Computed values

Formula, Space group, Case, Functional, Remark, Result
clean (110) facet of Mo, -, "reaction Mo(NtBu)2(NMe2)2 → Mo(NtBu)2(NMe2)* + NMe2* (Mo(NtBu)2(NMe2)2 = bis(tert-butylimido)bis(dimethylamido)molybdenum) at a full inhibitor layer of trimethoxy(propyl)silane (bound by Si(nPr)(OMe)3 → SiC5H13O2* + CH2O* + ½ H2; 2.0 per nm²), 1.54 nm² periodic slab model", optB88-vdW//r²SCAN+rVV10, "not checked against measurements; a product has no bond to the surface, and might desorb; the inhibitors move aside, over an unknown barrier", energy of the adsorbed products relative to the separated reactants 0.53 eV
wurtzite GaN, P63mc, "K on Ga's site, net spin 2 μB at charge 0 and 1 μB at charge -1", DD-r²SCAN, "the spin is unsure; such barriers missed their lab check, and real ones can be far lower", Marcus activation energy for electron capture by the defect in charge state 0 0.89 eV; hole capture barrier from Marcus theory (initial charge state -1) 0.24 eV
ZrN, Fm-3m, "W migration by the vacancy mechanism, on Zr's site, paired with a vacancy of Zr, rich limits set by the pure elements or spontaneous vacancies, ignoring other compounds", RPBE on r²SCAN geometries, the same calculation in r2SCAN missed its lab check; diffusion in real samples may be far faster, diffusion activation energy at the equilibrium vacancy concentration under Zr-rich conditions 5.41 eV; diffusion activation energy at the equilibrium vacancy concentration under N-rich conditions 3.44 eV
amorphous WO3 with 4.1 OH per nm² (a model of tungsten's native oxide), -, "reaction Ru(tmm)(CO)3 → Ru(tmm)(CO)2* + CO (Ru(tmm)(CO)3 = tricarbonyl(trimethylenemethane)ruthenium) at a full inhibitor layer of acetic acid (bound by AcOH + OH* → C2H3O2* + H2O; 3.4 per nm²), less one molecule per cell,, 1.46 nm² cell", rev-vdW-DF2//r²SCAN+rVV10, not checked against measurements; one patch of a glass that a learned potential made, energy of the adsorbed products relative to the separated reactants 0.76 eV
TiN(100) (clean surface), -, "reaction Mo(NtBu)2(NMe2)2 → C12H29MoN4* + H* (by C-H scission, with the H going to the surface's N; Mo(NtBu)2(NMe2)2 = bis(tert-butylimido)bis(dimethylamido)molybdenum), 1.78 nm² periodic slab model", r²SCAN+rVV10, this method missed its lab check on barriers; other bonds change too, "E_a from the adsorbed state 1.92 eV; transition-state level, with the zero of energy at the separated reactants -2.46 eV"
Ga-doped monoclinic Hf₀.₅Zr₀.₅O₂ (P21/c) with Ga on 6.25% of cation sites and charge-compensating vacancies on 1.56% of O sites, -, "epitaxial constraint: polar phase (001), biaxial strain -1%, orientation of lowest energy for this phase, 1 SQS, Hf₁₅Zr₁₅Ga₂O₆₃", r2SCAN, not checked against measurements, computed energy gap (counting any defect levels) 4.3 eV
polar Pca2₁ orthorhombic ZrO₂, -, "biaxially strained (-3%) (001) film, monodomain state, direction 1 the long axis and direction 3 the polar axis, with P measured from fluorite", r2SCAN, not checked against measurements; functionals disagree widely, piezoelectric tensor component e33 -0.35 C m⁻²
"Sn single atom on pristine 1H-phase WSe₂ monolayer, free-standing", -, "adsorption configuration, supercell of 81 atoms excluding the adatom", HSE06+rVV10 on r²SCAN+rVV10 geometries, -, HOMO energy relative to the vacuum level on the atom's side -4.66 eV; lowest unoccupied eigenvalue aligned to the electrostatic vacuum potential on the atom's side -3.51 eV
gas-phase ion-pair formation e⁻ + AlMe(hfac) → Al(hfac)⁻ + CH3⁺ + e⁻, -, hfac: hexafluoroacetylacetonato, B2GP-PLYP-D3(BJ)//ωB97X-D3(BJ), not checked against measurements, thermodynamic energy threshold E_thr at 0 K 10.54 eV
Y-substituted polar orthorhombic HfO₂ with Y on 6.25% of cation sites and 1.56% of the O sites vacant to compensate it, -, "film orientation (001), -1% biaxial strain, Hf₃₀Y₂O₆₃ simulation cell, one quasi-random structure", r²SCAN+rVV10, -, "V/N_cation 33.03 Å3; d_polar, anion average, referenced to fluorite sites 0.278 Å; average in-plane stress (positive = tensile, negative = compressive) -4.8 GPa"
complex formation step Sr(H₂O)₉²⁺ + F⁻ ⇄ SrF(H₂O)₇⁺ + 2 H₂O in aqueous medium, -, -, LC-ωPBE-D3(BJ)/SMD//B3LYP-D4 with no outer waters, the same calculation in ωB97M-V/SMD missed its lab check; the method's mean absolute error on like measurements is 8.8 log units, log₁₀ K_bind (25 °C) 11.2
hydroxylated (1̄11)-oriented monoclinic HfO₂ surface with 2.3 × 10¹⁴ terminal and 2.3 × 10¹⁴ bridging OH per cm², -, "band of the O-H stretch of OH bonded to Hf (one mode per cell) at the reacting site before the step O-H* + MoO2Cl2 → O-MoO2Cl* + HCl, slab model with a cell area of 1.3 nm²", rev-vdW-DF2, not checked against measurements, IR band intensity per simulation cell (electric field along the surface normal) 12 km/mol